crystal, space group, system, method, remark, result
corundum (alumina), -, "iron incorporated on the aluminum sublattice, lowest formation energy configuration for each q", DD-r2SCAN, the supercell may bias an open shell's anisotropy; not checked against measurements, "lowest eigenvalue of the elastic dipole tensor in charge state 0 (positive for lattice expansion) 6.5 eV; middle principal value of the elastic dipole tensor Pij at q = 0 (positive = expands the crystal) 7.8 eV; highest principal component of the elastic dipole tensor, P_max (charge state 0, positive for expansion of the host) 7.8 eV"
carbon, "Fd-3m, No. 227", "germanium at a substitutional site adjacent to oxygen at a substitutional site, lowest formation energy configuration for each q", HSE06, -, "minimum principal component of the elastic dipole tensor, charge state +1, Fermi level at the valence band maximum (positive for expansion) 23.2 eV; P2 (principal elastic dipole components ordered P1 ≤ P2 ≤ P3, positive = expansive), q = +1, EF = E_VBM 33.8 eV; highest elastic dipole principal value for the defect with charge +1, Fermi level at the top of the valence band (expansion positive) 55.5 eV"
interstitial Cl in non-crystalline In-Ga oxide of metal ratio In:Ga = 2:1, -, "site with chloride when q = -1, Cl–In bond lengths 2.44 and 2.74 Å, n-type limit with EF at the CBM, vs. 1/2 Cl2", HSE06, a learned potential made the glass; not checked against measurements; one site in one model; includes a lasting rearrangement of the glass, "defect formation energy, q = -1 -0.72 eV"
monoclinic hafnium oxide, -, "technetium incorporated on the hafnium sublattice, lowest formation energy configuration for each q", DD-r2SCAN, not checked against measurements, "relaxation volume ΔV_rel of the -1 charge state, Fermi energy at the valence band edge 2.5 Å³; relaxation volume for q = -1, EF at the CBM 1.3 Å³"
β-Si3N4(0001) surface terminated with 6.0 OH nm⁻² and 6.0 NH nm⁻², -, "reaction Ru(tmm)(CO)3 → Ru(tmm)(CO)2* + CO (Ru(tmm)(CO)3 = tricarbonyl(trimethylenemethane)ruthenium) at a full inhibitor layer of bis(dimethylamino)dimethylsilane (bound by SiMe2(NMe2)2 + H* → SiC4H12N* + C2H7N; 2.0 per nm²), cell footprint 1.50 nm², gas pressure set to 10 Pa", transition-state theory on rev-vdW-DF2//r2SCAN+rVV10, "not checked against measurements; from a constrained structure, not a true saddle; the final products' energy is unknown; the slab has a lower form; with estimated vibrations", "common logarithm of the net per-site reaction rate in s⁻¹ at 150 °C, competition from other reactions ignored -42.5; common logarithm of the net per-site reaction rate in s⁻¹ at 250 °C, competition from other reactions ignored -34.4; common logarithm of the net per-site reaction rate in s⁻¹ at 350 °C, competition from other reactions ignored -28.9"
titanium monosilicide, "Pnma, No. 62", "one F atom captured by the Ti monovacancy, 3 Ti and 3 Si around the fluorine atom", r2SCAN, -, nearest F–Ti separation 2.19 angstrom; nearest F–Si separation 2.41 angstrom; off-centre distance of fluorine from the closest ideal titanium site (vacated) 1.57 angstrom
tungsten, "Im-3m, No. 229", I–vacancy complex, r2SCAN+rVV10 on rescaled r2SCAN geometries, "not checked against measurements; the small cell strains the interstitial, raising its energy", log₁₀(N_vac/N_host) for a trapped I fraction of 0.5 at T = 100 °C -180.2; log₁₀(N_vac/N_host) for a trapped I fraction of 0.5 at T = 400 °C -99.7; log₁₀(N_vac/N_host) for a trapped I fraction of 0.5 at T = 800 °C -62.4
amorphous indium gallium zinc oxide with an atomic ratio of In:Ga:Zn = 1:2:1, -, "Ga atom (with a share of the trapped electrons; neighbours O at 1.88, 1.91, 1.98 and 2.15 Å; nearest metal In at 2.79 Å; 3.64 Å from the defect) at interstitial H (charge -1; as a hydroxyl; nearest metals Zn at 2.5 Å, Zn at 2.5 Å, Zn at 2.5 Å, Ga at 3.2 Å and Ga at 3.2 Å)", LAK on r2SCAN geometries, "such values missed their lab check; a learned potential made the glass; metals trap two of the electrons, and in HSE06 such forms are almost never as stable as charge +1; includes a lasting rearrangement of the glass; the sign means little, as η is near 1", ⁷¹Ga quadrupole coupling C_Q (eQV_zz/h) -10.3 MHz; asymmetry parameter of the nuclear quadrupole interaction 0.95